DFT-LDA predicts that Ni1 Pd1 Si1 (P3m1, No. 156) has a near-Fermi-level density of states (DOS, window half-width ≈ 0.2 eV) of 0.418 states/eV per atom.

PBE+D3(BJ) predicts that Nb1 Re1 S2 Se2 (R3m, No. 160) has a density ρ of 7.475 g cm⁻³, a mean NN distance of 2.468 Å, a cell parameter a of 3.318 Å, a length of lattice vector c of 35.02 Å and an average Nb-site bond length (6 nearest neighbors) of 2.518 Å.